Calculated properties

Ca2PAt in R-3m, rhombohedral by r²SCAN+D3(BJ) => calculated band gap 2.08 eV
ordered PbGe0.5Si3.5 in R3m, rhombohedral by DFT-PBEsol (remark: doubtful; metallic, and in good metals electrons carry most of the heat; the lattice part leaves out scattering by electrons, so may be too high) => c-axis component of the lattice thermal conductivity tensor at 300 K 6.266 W m⁻¹ K⁻¹
ordered Cu2Sn0.5Ge0.5S3 in Cm, monoclinic, (100) plane strained biaxially by +1% by DFT-PBEsol (remark: without LO-TO splitting) => ω_max(Γ) 359 cm^-1
CaSi2 in P4332 by HISS => highest Γ-point phonon frequency of the simulation cell 469.9 cm^-1
MgPtAgIn in F-43m, cubic by SG4 => volume per atom 17.2 Å³ per atom
InAlS3 in Cc, monoclinic by PET-MAD-S 1.6 (machine-learned potential) => lowest ω_opt(Γ) (< 0 if imaginary) 58.40 cm^-1
Cs2HgGeSe4 in I-42m, tetragonal, uniaxial [110] strain of -2.4% by DFT (r2SCAN) => lattice parameter a 8.600 Å, unit-cell parameter c 7.138 Å, mass density 5.383 g/cc, average nearest-neighbor distance ⟨d_NN⟩ 2.728 Å, smallest first-neighbour distance of mercury 2.737 Å, longest Hg–neighbour distance in the first coordination sphere 2.740 Å
BaSrHgP2 in Cmc21, orthorhombic by DFT-PBEsol (remark: without LO-TO splitting) => ω_max(Γ) 253 cm^-1
Cs2KRhCl6 in Fm-3m, cubic by DFT (r2SCAN) => formation enthalpy -1.76 eV per atom
ordered Hg0.5Zn0.5S0.5Se0.5 in P3m1, trigonal, (0001) plane strained biaxially by +1% by AM05 => volume per atom 24.4 Å³ per atom
CrMoCo8 in P4/m, tetragonal by PET-OMat-S (machine-learned potential) => Voigt–Reuss–Hill shear modulus 103.6 GPa, Young's modulus E in the Hill approximation 255.8 GPa, single-crystal elastic constant C11 271.6 GPa, single-crystal elastic constant C12 87.77 GPa, single-crystal elastic constant C13 123.2 GPa, single-crystal elastic constant C33 235.5 GPa
GaGeO3 in P-31m, trigonal, uniaxial [11-20] strain of -3.6% by DFT (r2SCAN) => lowest ω_opt(Γ) (< 0 if imaginary) 144.1 cm^-1, ε_∞ (isotropic average) 3.692, n_∞ (orientational average) 1.921